{"formula": "AlIn4P3Sb2", "sg": "Imm2", "xc": "r2SCAN", "theoretical band gap [eV]": 0.43}
{"formula": "Zn2Os2LaC", "sg": "P4/mmm", "xc": "vdW-DF-cx", "bulk modulus [GPa]": 184}